Computed values

Task: estimate the r2SCAN result for 2H-WSe2.
Answer: effective mass of electrons 0.51 m_e

Task: estimate the vdW-DF3-opt1 result for Ba6Se4S (space group C2/m, #12) (+2% biaxial strain in the (100) plane).
Answer: strain energy Es 4.397 meV per atom and avg. in-plane stress (+ = tension) 0.991 GPa